DFT results

[HSE06] (001) Ba₇Fe(BO₃)₆ surface [P-1], terminated by Ba over 3 O, from the bulk band edges: ionization potential = 4.66 eV
[r2SCAN] alpha-MoSi₂, dilute limit of Mn doping (remark: it replaces Mo): heat of solution at saturation = 0.64 eV, change of volume = -4.4 Å³ per solute atom, solute moment = 1.3 μB
[r2SCAN with HSE06 band edges] ScAlO₃ perovskite [Pnma], aluminum-site silicon (Si_{Al}) (remark: further charges may be stable): zero phonon line (hole capture at charge 0) = 5.73 eV, relaxation energy (hole capture at charge 0) = 0.87 eV, mean phonon energy (hole capture at charge 0) = 75 meV, lower bound on the Huang Rhys factor (hole capture at charge 0) = 11.6, classical barrier to nonradiative capture (hole capture at charge 0) = 6.84 eV, emission peak if radiative (hole capture at charge 0) = 4.87 eV
[r2SCAN] (110) perovskite SrTaO₂N surface [I4/mcm], terminated by O over Ta₂N₂, from the bulk band edges: ionization potential = 5.48 eV
[r2SCAN with HSE06 band edges] Cu₁₀Te₄S₁₃ [Cm], tellurium-site promethium (Pm_{Te}), site 2a at 0.21 0 0.53, in the growth that favours it most: formation energy with Fermi level at valence band top (charge +2) = 1.83 eV, formation energy with Fermi level at valence band top (charge +1) = 1.52 eV, formation energy with Fermi level at valence band top (charge 0) = 2.32 eV, formation energy with Fermi level at valence band top (charge -1) = 2.52 eV
[r2SCAN with HSE06 band edges] NaY(PO₄)F [C2/m], sodium-on-yttrium antisite (Na_{Y}), in the growth that favours it most (remark: further charges may be stable): formation energy with Fermi level in mid gap = -0.61 eV
[r2SCAN] (111) La₂MgO₄ surface [Cmce], terminated by O over La, La, O and O: outer atoms move out from slab middle (O) = 0.13 Å
[r2SCAN+rVV10] S₄I₂O₁₅ [P1]: energy of formation = -1.01 eV per atom
[r2SCAN+rVV10 with HSE06 band edges] Tl2GeSe3 [P-1], interstitial H, in the growth that favours it most: formation energy with Fermi level at valence band top (charge +1) = 0.56 eV, formation energy with Fermi level at valence band top (charge -1) = 2.22 eV
[r2SCAN] (010) double perovskite LiLa₂OsO₆ surface, terminated by O over O, from the bulk band edges: electron affinity = 3.80 eV
[HSE06] Sr3CaMnO6 [R-3c], (10-11) surface, ending in O over SrCa, from the bulk band edges: electron affinity = 0.53 eV
[r2SCAN+rVV10 with HSE06 band edges] Mg3ZnSe4 [P-43m], Li on Zn's site, in the growth that favours it most (remark: further charges may be stable): formation energy with Fermi level at valence band top (charge +1) = 1.36 eV, formation energy with Fermi level at valence band top (charge 0) = 0.99 eV, formation energy with Fermi level at valence band top (charge -1) = 1.80 eV
[HSE06] BeSeO₃·H₂O [P2₁2₁2₁], oxygen-site chlorine (Cl_{O}), site 4a at 0.23 0.42 0.14: transition level above valence band (+1/-1) = 3.62 eV, transition level below conduction band (+1/-1) = 2.96 eV
[r2SCAN+rVV10] Bi3O2Se3 [I4/mmm], (001) surface, ending in Se over Bi: computed gap at face = 0.59 eV
[HSE06] Ge2P2S6 [Pc]: computed layer band gap = 3.33 eV
[r2SCAN+rVV10] Cs(C2HO4)(C2H2O4)·2H2O [P-1], (100) surface, ending in CsH (out of CsH2) over O, from the bulk band edges: electron affinity = 2.91 eV